We ran DFT (PBEsol) on the (110) surface of Pd4AuCu [P4/mmm] (11.7 Å film) and found that its electron work function is 5.28 eV.

When Fe$_{2}$Co$_{2}$Al [R$\bar{3}$m, No. 166] is calculated with r2SCAN meta-GGA, the electronic DOS in a window of about ±0.2 eV centered on the Fermi energy is 0.440 states/eV per atom, the spin polarization near the Fermi level is -26.59 % and the max. atomic spin moment m$_{s}$ is 2.716 μ_B.

When In$_{2}$GaBi$_{3}$ [P2/m, No. 10] is calculated with MACE-MPA-0 (machine-learned potential) (remark: doubtful), the mixing energy relative to InBi and GaBi in the P4/mmm structure is 4.233 meV atom⁻¹.

We ran DFT (PBEsol) on a PtNi$_{2}$Cu$_{3}$(11$\bar{2}$0) slab [P$\bar{6}$m2, No. 187] (5.2 Å thick) and found that its surface energy is 2.14 J/m².

When S incorporated on the Br sublattice in zinc-blende lithium bromide (substituted fraction x = 1/27) is calculated with DD-r²SCANH, the calculated energy gap between occupied and unoccupied states is 4.120 eV, the total spin magnetic moment of the cell is 1 μ_B and the max. atomic spin moment m$_{s}$ is 0.511 μ_B.

We ran r²SCAN+rVV10 on Ni substituting for Co in a sheet of CoO2 (1 in 12) and found that its substitution energy is 0.36 eV.

We ran DFT (PBEsol) on Ca$_{2}$ZnO$_{3}$ [Cmc2$_{1}$, No. 36] and found that its calculated largest E$_{g}$ near the Fermi energy is 2.495 eV and its calculated energy gap between occupied and unoccupied states is 2.495 eV.

When TiCoAl [I4mm, No. 107] is calculated with DFT (PBEsol), the elastic Debye temperature θ$_{D}$ is 516.0 K.

When KSrBi [P6$_{3}$/mmc, No. 194] is calculated with MACE-MPA-0 (machine-learned potential), the softest optical mode frequency at q = 0 (negative if unstable) is 47.42 cm⁻¹.

When a (001)-cut slab of Mg$_{3}$PdIn (around 9 Å in thickness, indices relative to the ordered structure's axes, outermost In exchanged for Tl) is calculated with DFT (PBEsol), the calculated band gap is 0.00 eV.

When magnesium metasilicate (MgSiO$_{3}$) [Imm2, No. 44] is calculated with DD-PBE0, the calculated largest E$_{g}$ near the Fermi energy is 7.888 eV and the calculated energy gap between occupied and unoccupied states is 7.888 eV. Experiment gives MgSiO3 (enstatite, Pbca) a band gap of 8.8 eV (300 K, normal-incidence specular reflectance).

We ran DFT (PBEsol) on Ca3Ag2Zn7 [R-3m] (remark: without LO-TO splitting) and found that its highest optical phonon frequency at Γ is 215 cm⁻¹.

We ran HSE06 hybrid DFT on a neutral vanadium monovacancy in V$_{2}$RhC [P6$_{3}$/mmc, No. 194] (32-atom host supercell) and found that its electronic DOS in a window of about ±0.4 eV centered on the Fermi energy is 0.573 states/eV per atom.

When AlGaS$_{2}$Se [Cc, No. 9] is calculated with r²SCAN+D3(BJ) (remark: doubtful: it includes the strain energy of another functional's geometry), the mixing energy relative to Ga$_{2}$S$_{2}$Se and Al$_{2}$S$_{2}$Se in the I41md structure is 1.878 meV atom⁻¹.

When neutral antisite P on the As sublattice (site 1 of 2) in ordered NbAs$_{0.375}$P$_{0.625}$ [Cmm2, No. 35] (32-atom cell, μ$_{i}$ = μ$_{i}$(pure element)) is calculated with r2SCAN meta-GGA, the ΔE$_{f}$ is -0.69 eV.

We ran r2SCAN meta-GGA on Re incorporated on the Fe sublattice in L12 Fe$_{3}$Ge (substituted fraction x = 1/24) and found that its electronic DOS in a window of about ±0.4 eV centered on the Fermi energy is 0.472 states/eV per atom, its spin polarization near the Fermi level is -11.42 %, its total spin magnetic moment of the cell is 59.88 μ_B and its max. atomic spin moment m$_{s}$ is 2.800 μ_B.